Computed values

triclinic Na4TeO5 in P-1, biaxially strained by -1.2% in the (100) plane; DFT-PBE; E_strain: 1.760 meV atom⁻¹; direction-averaged in-plane stress σip (positive for tension): -1.626 GPa
Hf2NbO6 in P-3m1, +1.5% biaxial strain in the (0001) plane; MACE-MPA-0 (machine-learned potential); E_strain: 3.884 meV atom⁻¹; direction-averaged in-plane stress σip (positive for tension): 3.781 GPa
monoclinic WO3 in P21/c, under uniaxial strain of +1.6% in the [001] direction, other dimensions fixed; SevenNet-0 (machine-learned potential); E_strain: 1.904 meV atom⁻¹; σ (uniaxial, tension positive): 2.582 GPa
tetragonal GeScInSe4 in I-4m2, biaxially strained by +3% in the (001) plane; PET-MAD-S 1.6 (machine-learned potential); E_strain: 17.57 meV atom⁻¹; direction-averaged in-plane stress σip (positive for tension): 3.597 GPa